Relaxed structures from a DFT study of the aqueous cleavage of the Si-N bond of SiF3-N(SiH3)2 (a cluster model of silicon nitride) by OH⁻; 4 further explicit waters

They can include metastable forms and fragments. Learned potentials proposed many of the starting structures.

The reactants' complex (3 F, 15 H, 1 N, 5 O and 3 Si atoms, charge -1, singlet), relaxed in B3LYP-D4 in a continuum of water:
27
pbc="F F F"
F -0.305 1.947 -1.007
Si 0.269 0.832 -1.989
F 1.85 0.966 -2.089
F -0.231 1.394 -3.413
N -0.336 -0.73 -1.836
Si -1.948 -1.118 -2.453
Si 0.544 -2.09 -1.136
O -0.349 -1.999 3.229
O -0.924 0.193 1.924
O -0.601 2.778 2.493
O 1.195 0.319 0.535
O 1.91 2.895 1.05
H -2.529 -2.146 -1.558
H -1.881 -1.651 -3.833
H -2.769 0.113 -2.428
H 0.164 -3.266 -1.961
H 0.139 -2.368 0.258
H 2.001 -1.875 -1.237
H -0.593 -1.161 2.71
H -0.772 1.809 2.288
H -1.653 0.036 1.307
H 0.256 2.954 2.056
H -0.004 -2.606 2.558
H 0.33 0.234 1.115
H 1.845 -0.284 0.921
H 2.67 2.881 1.65
H 1.727 1.941 0.845

The products' complex (3 F, 15 H, 1 N, 5 O and 3 Si atoms, charge -1, singlet), relaxed in B3LYP-D4 in a continuum of water:
27
pbc="F F F"
F -0.8 3.43 -2.093
Si -1.197 1.975 -1.286
F -1.619 0.514 -0.489
F -2.746 2.113 -1.805
N 0.453 -0.013 1.605
Si 0.193 -1.492 2.477
Si 1.461 1.322 2.076
O -0.139 1.099 -2.244
O 0.345 -3.187 -1.5
O -0.791 2.608 0.198
O -2.225 -2.093 -1.256
O 1.519 -0.77 -1.045
H -0.723 -1.34 3.641
H -0.397 -2.494 1.559
H 1.502 -1.971 2.983
H 2.523 0.755 2.946
H 0.742 2.368 2.848
H 2.095 1.956 0.896
H 0.334 1.637 -2.896
H -2.019 -1.17 -1.018
H 0.825 -2.328 -1.368
H -0.443 3.51 0.16
H -0.347 0.264 1.021
H 0.553 -3.455 -2.407
H -1.344 -2.518 -1.362
H 1.288 -0.594 -0.107
H 0.957 -0.126 -1.534

An intermediate (3 F, 15 H, 1 N, 5 O and 3 Si atoms, charge -1, singlet), relaxed in B3LYP-D4 in a continuum of water:
27
pbc="F F F"
F 1.472 1.789 -1.503
Si 1.052 0.124 -1.531
F 1.782 0.002 -3.005
F 0.681 -1.557 -1.624
N -0.653 0.523 -1.459
Si -1.833 -0.733 -1.706
Si -1.121 2.182 -1.196
O 1.644 1.554 1.914
O 2.011 -0.111 -0.186
O -0.78 0.547 2.653
O 1.953 -2.441 1.238
O -0.647 -2.098 1.995
H -1.879 -1.743 -0.618
H -3.174 -0.092 -1.738
H -1.668 -1.444 -2.997
H -0.535 2.764 0.036
H -2.597 2.207 -1.016
H -0.819 3.078 -2.341
H 1.56 2.457 1.573
H -0.724 -1.133 2.212
H 1.999 -1.013 0.219
H -1.468 1.02 2.16
H 1.83 0.996 1.114
H 1.006 -2.381 1.526
H 2.006 -3.257 0.719
H -1.171 -2.209 1.186
H 0.074 0.969 2.376

An intermediate (3 F, 15 H, 1 N, 5 O and 3 Si atoms, charge -1, singlet), relaxed in B3LYP-D4 in a continuum of water:
27
pbc="F F F"
F 1.11 1.797 -1.229
Si 0.922 0.135 -1.529
F 1.885 0.281 -2.846
F 0.881 -1.546 -1.761
N -0.809 0.277 -1.671
Si -1.753 -1.157 -2.031
Si -1.524 1.879 -1.717
O 1.735 1.366 1.934
O 1.689 -0.155 -0.026
O 0.482 -0.492 3.079
O 1.37 -2.154 1.408
O -1.671 -0.009 1.594
H -1.644 -2.183 -0.969
H -3.177 -0.743 -2.103
H -1.402 -1.765 -3.337
H -1.386 2.602 -0.431
H -2.975 1.71 -1.979
H -0.971 2.716 -2.808
H 1.141 2.126 1.836
H -0.894 -0.199 2.2
H 1.597 -1.084 0.488
H 0.478 -0.627 4.036
H 1.735 0.594 0.73
H 2.211 -2.541 1.694
H 1.028 -1.564 2.203
H -1.279 0.067 0.711
H 1.22 0.669 2.523
